Calculated properties

* rhombohedral Na6GaF12 (R-3): HSE06 max abs(m) in F atomic spheres 0.49 μ_B
* tetragonal Ta5W4Ru (P4/mmm): r²SCAN Bader partial charge averaged over Ta sites 0.81 e, Bader partial charge averaged over W sites -0.70 e, Bader partial charge averaged over Ru sites -1.22 e
* La11Ni4Ag9 (Cmmm): r²SCAN product of resistivity and electron mean free path along the least favourable axis 32.7 ×10⁻¹⁶ Ω m²
* monoclinic La6Ge2SeS3 (C2/m): r2SCAN+rVV10 Ge-site V_zz -0.61 ×10²¹ V/m², Ge quadrupolar asymmetry parameter η_Q 0.74, modulus of the germanium nuclear quadrupole coupling e²Qq/h 2.88 MHz, highest zero-field quadrupole resonance frequency of the Ge nuclei 0.457 MHz, Se-site V_zz -2.64 ×10²¹ V/m², Se quadrupolar asymmetry parameter η_Q 0.63
* tetragonal La9In2Ga (P4/mmm): r²SCAN product of resistivity and electron mean free path along the least favourable axis 17.1 ×10⁻¹⁶ Ω m², current spin polarization -3 %
* orthorhombic Cl3F (Cmc2_1): r2SCAN+rVV10 valence-band separation E_v1 − E_v2 0.00 eV
* rhombohedral MgAu4Zn2Al (R-3m): r²SCAN reflectance dip wavelength 650 nm, minimum reflectance of the dip 72 %
* cubic WMnRu2 (Fm-3m): r²SCAN Bader partial charge averaged over W sites 0.76 e, Bader partial charge averaged over Mn sites 0.74 e, Bader partial charge averaged over Ru sites -0.75 e
* orthorhombic CuAu2Zn3 (Cmmm): r²SCAN Cu 3d electron count per atom (filled states) 9.8, centre of gravity of the occupied Cu 3d states with respect to the Fermi energy -3.16 eV, Au 5d electron count per atom (filled states) 9.8, centre of gravity of the occupied Au 5d states with respect to the Fermi energy -5.32 eV, Zn 3d electron count per atom (filled states) 10, centre of gravity of the occupied Zn 3d states with respect to the Fermi energy -7.90 eV
* triclinic (CNS3Br)(AsF6) (P-1): r2SCAN+rVV10 shifted to the HSE06 gap zero-frequency electronic refractive index 2.15, optical permittivity ε_opt 4.62, n at 589 nm 1.49, long-wavelength refractive-index anisotropy 0.833, Δn(589 nm) 2.229, energy at which direct absorption first reaches 1 per micrometre 1.57 eV
* tetragonal Rb2OsO2Br4 (I4/mmm): r2SCAN+rVV10 m*_DOS (electrons) 2.4 m_0, effective conduction band density of states (300 K) 9.1e+19 cm⁻³, energy separation to the next conduction band 0.10 eV, m_h* 2.3 m_0, hole density-of-states effective mass 5.5 m_0, valence band effective density of states N_v at room temperature 3.2e+20 cm⁻³
* triclinic BaSiTe3 (P-1): r2SCAN+rVV10 elastic constant C11 28.5 GPa, elastic constant C12 15.0 GPa, elastic constant C13 16.3 GPa, elastic constant C22 40.7 GPa, elastic constant C23 8.6 GPa, elastic constant C33 42.2 GPa
* RuCu2Zn8 (C2/m): r²SCAN Bader partial charge averaged over Ru sites -0.59 e, Bader partial charge averaged over Cu sites -0.19 e, Bader partial charge averaged over Zn sites 0.12 e
* monoclinic K2NbBr2Cl4 (C2/m): r2SCAN+rVV10 shifted to the HSE06 gap zero-frequency electronic refractive index 1.93, optical permittivity ε_opt 3.71, n at 589 nm 1.74, long-wavelength refractive-index anisotropy 0.077, Δn(589 nm) 0.175, energy at which direct absorption first reaches 1 per micrometre 1.61 eV
* monoclinic CePmCl5 (P2_1/m): r2SCAN+U m*_DOS (electrons) 11 m_0, effective conduction band density of states (300 K) 9.7e+20 cm⁻³, energy difference from the first conduction band to the next with the same spin 0.00 eV, energy distance to the bottom of the conduction band of opposite spin 0.17 eV, m_h* 6.2 m_0, hole density-of-states effective mass 6.3 m_0
* orthorhombic TiTaAl (Pnma): r²SCAN reflectivity at 450 nm 52 %, reflectivity at 550 nm 56 %, reflectivity at 633 nm 55 %, reflectivity at 650 nm 55 %
* Pd14AuZn (Amm2): r²SCAN closest Pd–Pd contact distance 2.73 Å, shortest Pd–Zn bond length 2.74 Å, shortest Pd–Au bond length 2.75 Å
* tetragonal CrRhSbO6 (P4_2nm): r2SCAN+U formation energy per atom -1.7 eV atom⁻¹
* tetragonal Ta4NiPt (P4/mcc): r²SCAN Ta 5d electron count per atom (filled states) 4.0, centre of gravity of the occupied Ta 5d states with respect to the Fermi energy -2.21 eV, Ni 3d electron count per atom (filled states) 8.7, centre of gravity of the occupied Ni 3d states with respect to the Fermi energy -2.98 eV, Pt 5d electron count per atom (filled states) 8.7, centre of gravity of the occupied Pt 5d states with respect to the Fermi energy -4.88 eV
* trigonal TiMo3Ga2C2 (P3m1): r²SCAN (remark: metallic, and in good metals electrons carry most of the heat) κ_e (Wiedemann–Franz, 300 K) 20 W/m·K, B/G 1.72, compressional wave velocity 6.61 km/s, transverse sound velocity 3.78 km/s, mean sound velocity v_m 4.20 km/s, characteristic Debye temperature Θ 529 K, minimum lattice thermal conductivity 1.4 W/m·K
* trigonal Mn4Ta2O9 (P-3c1): r2SCAN+U m*_DOS (electrons) 1.1 m_0, effective conduction band density of states (300 K) 2.9e+19 cm⁻³, energy difference from the first conduction band to the next with the same spin 0.16 eV, m_h* 7.2 m_0, hole density-of-states effective mass 9.5 m_0, valence band effective density of states N_v at room temperature 7.3e+20 cm⁻³
* rhombohedral La3Mg7In2 (R-3m): r²SCAN In-site V_zz -9.30 ×10²¹ V/m², In quadrupolar asymmetry parameter η_Q 0.00, modulus of the indium nuclear quadrupole coupling e²Qq/h 174 MHz, highest zero-field quadrupole resonance frequency of the In nuclei 28.9 MHz
* rhombohedral KGdSe2 (R-3m): r2SCAN+rVV10 mean atomic volume 29 Å³/atom
* monoclinic Y2HfO5 (P2_1/c): r²SCAN shortest Hf–O bond length 1.97 Å, shortest Y–O bond length 2.25 Å
* HfZrTiNi3PdAs4 (Pm): r²SCAN Hf-site V_zz -15.8 ×10²¹ V/m², Hf quadrupolar asymmetry parameter η_Q 0.73, modulus of the hafnium nuclear quadrupole coupling e²Qq/h 1289 MHz, highest zero-field quadrupole resonance frequency of the Hf nuclei 261 MHz, Zr-site V_zz -3.77 ×10²¹ V/m², Zr quadrupolar asymmetry parameter η_Q 0.18
* monoclinic C10H10BaO8S2 (C2/c): r2SCAN+rVV10 shear modulus 10.3 GPa, elastic modulus (E) 27.5 GPa, Poisson's ratio 0.33, calculated density 2.38 g/cm3, incompressibility K 19.5 GPa, universal anisotropy index A^U 6.6
* Ag2PbSnBr6 (R-3): r2SCAN+rVV10 average electron effective mass 0.59 m_0
* triclinic C36H34N2NiO6 (P-1): r2SCAN+rVV10 bulk modulus B_0 15 GPa
* cubic BiCu3Ni4O12 (Im-3): r2SCAN+U Bi 6s electron count per atom (filled states) 1.9, centre of gravity of the occupied Bi 6s states with respect to the Fermi energy -8.22 eV, Bi 6p electron count per atom (filled states) 1.2, centre of gravity of the occupied Bi 6p states with respect to the Fermi energy -4.03 eV, Cu 3d electron count per atom (filled states) 9.1, centre of gravity of the occupied Cu 3d states with respect to the Fermi energy -4.19 eV
* rhombohedral NaRu(PO4)2 (R-3): r²SCAN m*_DOS (electrons) 7.3 m_0, effective conduction band density of states (300 K) 4.9e+20 cm⁻³, energy difference from the first conduction band to the next with the same spin 0.11 eV, m_h* 6.1 m_0, hole density-of-states effective mass 6.0 m_0, valence band effective density of states N_v at room temperature 3.7e+20 cm⁻³
* orthorhombic V12CoGe3 (Pmmm): r²SCAN Ge 4p electron count per atom (filled states) 3.3, centre of gravity of the occupied Ge 4p states with respect to the Fermi energy -3.76 eV
* monoclinic Ta2Se2S (P2_1/m): r²SCAN reflectance dip wavelength 700 nm, minimum reflectance of the dip 31 %